[rev-vdW-DF2] gaseous Hf(C8H13O3)4 (C8H13O3 has SMILES CC([O-])=CC(=O)OC(C)(C)C), from the crystal with space group I41/a, 2 formula units per primitive cell, hypothetical packing copied from the Zr analogue: harmonic frequency of the softest vibrational mode = 8 1/cm
[rev-vdW-DF2] HfSSe(S-Hf-Se)/ZrS2 in AbC CbA stacking, HfSSe on top and its atoms listed from the bottom, sites lettered from the bottom, anions in capitals, strained to a common lattice (remark: not checked against measurements; sensitive to the choice of valence shells): stacking energy with respect to AbC AcB = 60.51 meV per unit cell, vertical distance between the nearest atomic planes of adjacent layers = 3.465 angstrom
[HSE06 on r2SCAN geometries] amorphous GaZnO_x (Ga/Zn = 1/1), Ga atom (bonded to 4 O; 3.68 Å from the defect) at interstitial H (charge -1; as H on metal; nearest metals Zn at 1.7 Å, Zn at 1.7 Å, Zn at 2.8 Å, Zn at 3.1 Å and Ga at 3.2 Å) (remark: such values missed their lab check; a learned potential made the glass; usually not the lowest form at this charge): gallium-71 quadrupolar coupling C_Q = 17.3 MHz
[r2SCAN with HSE06 band edges] HfZrO4 (space group Cmmm), Se on O's site, on the 4j site with 2 Hf + 1 Zr neighbours at a mean 2.10 Å (remark: an unsure finite-size correction): zero-phonon line (ZPL) for electron capture at q = +6 = 3.52 eV, lattice reorganization energy λ (e⁻ capture, initial q = +6) = 2.30 eV, mean energy of the phonons coupled to electron capture by a center of charge +6 = 45 meV, Huang–Rhys factor (lower bound) for electron capture in the +6 charge state = 51.1, classical electron capture barrier ΔEb (initial charge +6) = 0.16 eV, spectral width of the emission at T = 300 K (e⁻ capture, initial q = +6) = 0.90 eV
[r2SCAN] amorphous InGaO_x (In/Ga = 2/1), O atom (bonded to 1 In and 2 Ga; 2.31 Å from the defect) at an O vacancy (charge +2; the missing O was bonded to 3 In and 1 Ga; nearest metals In at 2.4 Å, Ga at 2.5 Å, In at 2.5 Å, In at 2.6 Å and Ga at 3.3 Å) (remark: not checked against measurements; a learned potential made the glass; includes a lasting rearrangement of the glass; without the cell's charged background, about 0.2 eV higher per unit of positive charge; with the core hole its sign may differ): initial-state O 1s binding energy relative to the average for oxygen in the defect-free film = 0.37 eV, initial-state contribution to the O 1s binding energy shift, referenced to the same atom with no defect present = 0.53 eV
[PBEsol] GaSb (space group F-43m), in compression along [110], other stresses relaxed: compressive Cauchy stress at a compressive strain of 0.8% = 0.67 GPa, compressive Cauchy stress at a compressive strain of 2% = 1.73 GPa, compressive Cauchy stress at a compressive strain of 4% = 3.60 GPa, compressive Cauchy stress at a compressive strain of 6% = 5.58 GPa, compressive Cauchy stress at a compressive strain of 8% = 7.70 GPa, compressive Cauchy stress at a compressive strain of 10% = 9.94 GPa
[r2SCAN with a full core hole] amorphous In-Ga-Zn-O (In:Ga:Zn = 3:1:2), O atom (neighbours Zn at 2.05 Å (which has 4 O), In at 2.08 Å (5 O), In at 2.13 Å (5 O), Zn at 2.21 Å (4 O); 2.48 Å from the defect) at an O vacancy (charge +2; the missing O was bonded to 2 In and 1 Zn; nearest metals Zn at 2.2 Å, In at 2.3 Å, In at 2.4 Å, Zn at 2.7 Å and In at 3.0 Å), 1 eV broadening, energy scale calibrated to ZnO's measured peak (remark: such values missed their lab check; a learned potential made the glass; includes a lasting rearrangement of the glass): photon energy at which the O K-edge absorption cross section first reaches 0.25 Mb = 531.47 eV, centroid energy of the O K-edge absorption spectrum between 528 and 548 eV = 538.25 eV, E_peak (O K-edge XAS, peak 1 of 3) = 533.9 eV, O K-edge absorption peak energy (2nd of 3 peaks) = 536.7 eV, energy position of peak 3 of 3 in the O K-edge absorption spectrum = 540.1 eV
[RPBE ΔSCF on r2SCAN+rVV10 geometries] bare TiN(111), ending in Ti, surface Ti atom (bonded to 3 N, and to 3 O of the adsorbate; 0.1 Å above the adsorbate-free surface's top heavy atom) beside reacted RuO4 (split into Ru (on Ti) and 4 × O (on Ti)), coverage 1.08 per nm² (remark: its lab check passed, but had no case like this; its calibration, in a metal, may not carry over; other products may be lower): EB(Ti 2p3/2) (EF = 0, calibrated to one experimental line) = 455.30 eV
[HSE06 ΔSCF] SiO2 on the Si3N4 substrate, N atom (bonded to 3 Si at 1.85 to 1.87 Å and 1 Se at 1.93 Å; bonded to the added Se; 3.4 Å into the amorphous Si3N4 from the interface) at an N dangling bond (backed by two Si) with Se in place of the N (charge +2; 5.3 Å into the amorphous Si3N4 from the interface) in a stack (remark: atoms' shifts narrowly missed their lab check; one small model of the interface): N 1s core-level shift relative to the same atom in the defect-free structure = 2.41 eV
[LAK on r2SCAN geometries] amorphous In-Ga-Zn-O (In:Ga:Zn = 3:1:1), In atom (bonded to 5 O; 3.46 Å from the defect) at interstitial H (charge -1; as H on metal; nearest metals In at 1.8 Å, In at 1.9 Å, In at 3.1 Å, In at 3.3 Å and Ga at 3.4 Å) (remark: such values missed their lab check, which had only other elements; a learned potential made the glass; usually not the lowest form at this charge): ¹¹⁵In quadrupole coupling C_Q (eQV_zz/h) = 113 MHz
[HSE06-D3(BJ)//r2SCAN+rVV10] (101) surface of α-cristobalite SiO2 with 4.9 Q³ silanols per nm², reaction O-GaEt2* + H → O-GaEt(CH2CH2)* + H2 (hydrogen abstraction by a radical; following O-H* + GaEt3 → O-GaEt2* + C2H6; the grafted Ga is bonded to one O and one OH of the surface), 1.63 nm² cell (remark: not checked against measurements): reaction energy from separated reactants to separated products = -0.19 eV, energy of the adsorbed products relative to the separated reactants, prior to desorption = -0.22 eV, desorption energy of the gas-phase product = 0.04 eV
[LAK with a full core hole on r2SCAN geometries] amorphous In-Zn oxide (In:Zn = 1:5), O atom (neighbours Zn at 1.89 Å (which has 3 O), Zn at 1.98 Å (4 O), Zn at 2.13 Å (4 O), Zn at 2.15 Å (4 O); 1.61 Å from the defect) at an O vacancy (charge +2; the missing O was bonded to 4 Zn; nearest metals Zn at 1.9 Å, Zn at 1.9 Å, Zn at 2.1 Å, Zn at 2.3 Å and Zn at 3.4 Å), 1 eV broadening, energy scale calibrated to ZnO's measured peak (remark: such values missed their lab check; a learned potential made the glass; includes a lasting rearrangement of the glass): photon energy at which the O K-edge absorption cross section first reaches 0.25 Mb = 531.52 eV, centroid energy of the O K-edge absorption spectrum between 528 and 548 eV = 538.29 eV, E_peak (O K-edge XAS, peak 1 of 2) = 533.6 eV, O K-edge absorption peak energy (2nd of 2 peaks) = 540.8 eV
[HISS] N vacancy with added 2 H near the interface of pseudomorphic Al0.25Ga0.75N on GaN(0001), 1.0 Å into the Al0.25Ga0.75N from interface 1, the Ga face, (0001), of GaN against Al0.25Ga0.75N (remark: one site in one model; shallow levels aren't counted): equilibrium trap charge state with the Fermi level at Ev of GaN = 3 e, most stable defect charge when the Fermi energy is at the bottom of the GaN conduction band = -1 e
[r2SCAN ΔSCF on r2SCAN+rVV10 geometries] amorphous InGaZnO4 with 6.9 OH groups/nm², O atom (in C8H19N2OW; bonded to H and W; accepting an H bond from O) of the adsorbed product of the step O-W(NtBu)2(NMe2)* + H2O → O-W(NtBu)2(OH)* + HNMe2 (earlier: W(NtBu)2(NMe2)2 binds at O-H and loses NMe2 as HNMe2), coverage 0.86 per nm² (remark: not checked against measurements; one small patch, and a learned potential made the glass; the surface is metastable, as it has a lower form; the product may have lower forms): O 1s BE shift from O with 2 bonded H neighbors in H2O vapor = -3.33 eV, O 1s initial-state shift vs. O bound to 2 H in H2O(g) = 0.13 eV, O 1s BE shift due to final-state effects, referenced to O with 2 bonded H neighbors in H2O vapor = -3.46 eV
[r2SCAN ΔSCF on r2SCAN+rVV10 geometries] clean Ru(0001) surface, C atom (bonded to H, 2 C and Co; C-C 1.42 to 1.43 Å, C-Co 2.09 Å; one of 5 alike) of intact adsorbed CoCp2, coverage 0.99 per nm² (remark: its lab check passed, but had no case like this; may be in another magnetic state; a charge-transfer final state, so the main line may lie higher): EB(C 1s) (EF = 0, calibrated to one experimental line) = 284.20 eV
[rev-vdW-DF2] the reaction Ni(tmeda)Cl2* + AlI2* → Ni(tmeda)Cl* + AlClI2* on Al-terminated NiAl(100), tmeda: tetramethylethylenediamine (remark: this method puts whole depositions too far uphill; an adsorbate has partly split): reaction energy at infinite separation of the adsorbed species = -0.20 eV
[r2SCAN] amorphous InZnO_x (In/Zn = 1/1), O atom (bonded to 1 In and 3 Zn; 2.98 Å from the defect) at an O vacancy (charge +2; the missing O was bonded to 4 In; nearest metals In at 2.3 Å, In at 2.5 Å, In at 2.7 Å, In at 2.8 Å and Zn at 3.1 Å) (remark: such values missed their lab check; a learned potential made the glass; includes a lasting rearrangement of the glass): ¹⁷O NMR quadrupolar coupling parameter C_Q = -2.22 MHz, EFG asymmetry parameter η = 0.28
[r2SCAN] amorphous In-Ga-Zn-O (In:Ga:Zn = 1:3:2), O atom (bonded to 3 Ga; 2.97 Å from the defect) at an O vacancy holding one H (charge +1; as H on metal; the missing O was bonded to 1 Ga and 3 Zn; nearest metals Zn at 1.9 Å, Zn at 1.9 Å, Ga at 2.4 Å, Zn at 3.0 Å and Ga at 3.4 Å) (remark: such values missed their lab check; a learned potential made the glass): ¹⁷O NMR quadrupolar coupling parameter C_Q = -3.86 MHz, EFG asymmetry parameter η = 0.87
[HISS] rhombohedral LaAlO3 (space group R-3c), Co on Al's site, net spin 0 μB at charge 0 and 1 μB at charge -1, in a metastable form at charge -1 (remark: a lower electronic state was found; a real capture probably passes through an excited state; such barriers missed their lab check, and real ones can be far lower): activation barrier for capture of an electron at charge 0, Marcus model = 0.26 eV, classical h⁺ capture barrier (CCD curve crossing, q_initial = -1) = 0.84 eV, Marcus barrier for hole capture in charge state -1 = 0.69 eV
[r2SCAN on r2SCAN+rVV10 geometries] bare β-Si3N4(0001), surface Si atom (bonded to 3 N, and to O of the adsorbate; 0.3 Å below the adsorbate-free surface's top heavy atom; Si-N 1.61 to 1.80 Å, Si-adsorbate O 1.71 Å) beside intact adsorbed CoCp(CO)2, coverage 0.67 per nm² (remark: the surface is metastable, as it has a lower form): initial-state Bader charge of Si (no core hole) = 3.09 e, Bader atomic charge q(Si) in the core-hole final state, hole charge counted = 3.07 e
[HSE06] Si2N2O/Si(001), Si dangling bond (backed by three Si, a centre of the Pb family) with added OH near the interface, 0.9 Å into the Si from interface 1 (remark: one site in one model; the site was built around H, so may be tight; a lower structure may be missing; its depth differs with its charge; not checked against measurements): Eb (positive if bound) relative to an isolated OH radical at fixed charge 0 = 4.13 eV, OH binding energy (positive = bound), free-radical reference, Fermi level at the top of the Si valence band = 4.00 eV, OH-radical binding energy, positive if bound, Fermi level at the gap center of Si = 4.13 eV, passivation energy relative to a free OH radical (positive for binding), EF at the conduction-band edge of Si = 4.10 eV
[HSE06] h-BN (space group P63/mmc), Si on B's site next to a vacancy of N, at the measured lattice, charge -1, spin 1/2, about C2 symmetry, nucleus: B with 2 N at 1.43 to 1.48 Å and 1 Si at 1.96 Å, 1.96 Å from the atom with the most spin, mean of 2 alike (remark: in a test radical the isotropic part was over 25% off the all-electron value): boron-11 hyperfine tensor eigenvalue closest to zero = 12.2 MHz, middle ¹¹B hyperfine tensor eigenvalue (ordered by magnitude) = 17.2 MHz, ¹¹B principal hyperfine component Azz (largest in magnitude) = 51.0 MHz, core spin-polarisation contribution to the ¹¹B Fermi contact term = -10.0 MHz
[binary-encounter-Bethe (BEB) theory on G0W0 levels//ωB97X-D3(BJ)] gaseous Cr(PF3)3, name: tris(trifluorophosphine)chromium (remark: not checked against measurements; a ground state's spin is unsure): Maxwellian-averaged ionization rate coefficient at an electron temperature of 2 eV = 7.8e-16 m³/s, Maxwellian-averaged ionization rate coefficient at an electron temperature of 3 eV = 4.3e-15 m³/s, Maxwellian-averaged ionization rate coefficient at an electron temperature of 5 eV = 2.3e-14 m³/s, Maxwellian-averaged ionization rate coefficient at an electron temperature of 10 eV = 1.2e-13 m³/s
[LAK on r2SCAN geometries] amorphous In-Ga-Zn-O (In:Ga:Zn = 2:3:1), Ga atom (bonded to 4 O; 3.10 Å from the defect) at interstitial H (charge +1; as a hydroxyl; nearest metals Ga at 2.5 Å, In at 2.7 Å, In at 2.9 Å, Zn at 3.1 Å and Ga at 3.1 Å) (remark: such values missed their lab check; a learned potential made the glass): gallium-71 quadrupolar coupling C_Q = -10.2 MHz
[HSE06] rhombohedral Bi2Te3 (space group R-3m), Ti on Bi's site (remark: this method missed its lab check): q_max (stable charge states) = 1 e, lower limit of the stable charge states = 0.00 e
[HSE06-D3(BJ)//r2SCAN+rVV10] clean Ge(001)-(2×1), reaction NH3(g) → NH2* + H* (dissociative adsorption; NH2 goes to the Ge atom and H to the Sn atom) at the two atoms of one dimer (bare Ge and bare Sn), 2.56 nm² cell (remark: not checked against measurements): energy of adsorption before reaction, with negative values for bound states = -1.22 eV, reaction energy ΔE, separated reactants → product = -0.53 eV
[r2SCAN] bcc W Σ19 (116)[1-10] symmetric tilt grain boundary containing N, one solute atom per 0.62 nm² (remark: not checked against measurements; the host has moments that may be an artifact): surface segregation energy from an interstitial site in bulk W, solute at its most stable site on either fracture surface (negative if bound) = -3.89 eV
[ωB97X-D3(BJ)] the gas-phase insertion MoCl5 + SiHCl → Mo(SiHCl2)Cl4 (remark: an atom bridges the metal and another atom in the product): reaction entropy change ΔS at 298 K and a pressure of 1 bar = -171.6 J/(mol K), ΣZPE(products) − ΣZPE(reactants) = 11.6 kJ mol⁻¹
[RPBE] a regular Si-O bond near the interface of SiO2 on Si(001), 0.7 Å into the amorphous SiO2 from interface 1, total charge 0, reaction: among the atoms of Si-O + HCl, a step that breaks Cl-H and forms Si-Cl and O-H (remark: one path at one site in one model; not checked against measurements): initial-state energy relative to the isolated neutral site and gas-phase HCl = 0.36 eV, final-state energy, EFS, with the bare neutral site and HCl in the gas phase as the energy zero = 1.95 eV
[r2SCAN] Zn2SnO4 (P4122) with Sb on 6.25% of the Zn sites (1.5×10²¹ cm⁻³), periodic array of neutral dopants, site beside 4 O, at the undoped r2SCAN lattice, site symmetry 2, no spin-orbit coupling (remark: not checked against measurements): calculated band center of the Sb s-derived in-gap state above the valence band edge = 1.02 eV, calculated lower edge of the Sb s gap level relative to the VBM = 0.86 eV, calculated upper edge of the Sb s impurity band in the gap, above the VBM = 1.10 eV, occupation fraction of the Sb s-derived gap state = 100 %, Sb localization of the in-gap Sb-s level = 27 %
[harmonic transition-state theory on optB88-vdW//rev-vdW-DF2] the reaction Ta((CH3)3CN)(N(CH3)2)2(NH2)* → Ta((CH3)3CN)(HN(CH3)2)(N(CH3)2)(NH)* on N-terminated ε-TaN(10-11) (remark: the same calculation in rev-vdW-DF2 missed its lab check on barriers; the barrier may be far too high, as the path may not begin at the reactant's lowest pose): log10 of the rate constant of the forward reaction in s⁻¹ at 200 °C = 0.4, log10 of the rate constant of the forward reaction in s⁻¹ at 300 °C = 2.6, log10 of the rate constant of the forward reaction in s⁻¹ at 400 °C = 4.2
[r2SCAN] amorphous In-Ga oxide (In:Ga = 1:5), Ga atom (neighbours O at 1.84, 1.85, 1.87 and 1.89 Å; nearest metal Ga at 3.17 Å; 3.3 Å from the defect) at interstitial H (charge +1; as a hydroxyl; nearest metals Ga at 2.4 Å, Ga at 2.5 Å, Ga at 2.6 Å, Ga at 2.8 Å and Ga at 3.1 Å) (remark: such values missed their lab check; a learned potential made the glass; includes a lasting rearrangement of the glass): gallium-71 quadrupolar coupling C_Q = 3.4 MHz, EFG asymmetry parameter η = 0.78